formula; system; theory; remark; segregation energy from the ninth atomic layer to the fourth atomic layer (under a dimer row) (negative if favourable) [eV]
bare Ge(001)-(2×1) surface, biaxial strain −3.0%; neutral Se atom on Ge's site, lateral cell area of 1.20 nm²; RPBE//r2SCAN+rVV10; "r2SCAN+rVV10 missed its lab check; includes a rearrangement of the surface; may include the trapping of the dopant's carrier"; -0.97